DFT results

According to r2SCAN, BaSnO3 (R-3) has an enthalpy of formation of -2.35 eV atom⁻¹.
According to HSE06, orthorhombic PtSi (Pnma) (remark: without LO-TO splitting) has a maximum zone-center phonon frequency (no LO-TO splitting) of 415 1/cm.
According to HSE06+BSE, trigonal BaTiAs2O8 (No. 164) has a binding energy of the first direct exciton of 1.137 eV and a BSE refractive index at 589 nm of 1.990.
At the AM05 level, hexagonal RuGa2Al6 (No. 189) shows an enthalpy of formation of -0.21 eV atom⁻¹.
At the PBEsol level, V6AlZn (Amm2) shows a bulk modulus B0 of 175 GPa.
At the r2SCAN+D3(BJ)-ATM level, cubic AlVO4 (No. 216) shows an average volume per atom of 20.9 Å³ per atom.
According to vdW-DF-cx, hexagonal TaWS4 (No. 187) has an enthalpy of formation of -1.14 eV atom⁻¹.
At the PBEsol level, SrGa2O4 (P21) shows a theoretical Eg (direct) of 3.047 eV.
At the HISS level, cubic HfAuCuAl (No. 216) (on the lattice of HfIrCuAl) shows a DOS within ~0.2 eV of EF of 0.247 states/eV per atom and a ⟨vF⟩ of 9.098 10⁵ m/s.
According to optB88-vdW, cubic WMnFeAl (No. 216) (-1% biaxial strain in the (001) plane) has an average volume per atom of 12.4 Å³ per atom.
At the r2SCAN level, rhombohedral double perovskite Ba2BiTaO6 (+2% biaxial strain in the (10-10) plane) shows a minimum optical phonon frequency ω_min at the Γ point (imaginary modes negative) of 35.64 1/cm, an ε∞ (isotropic average) of 5.162 and a static refractive index n(0) averaged over directions of 2.272.
At the HSE06 level, orthorhombic Mo6B3C (No. 38) shows a theoretical band gap of 0.00 eV.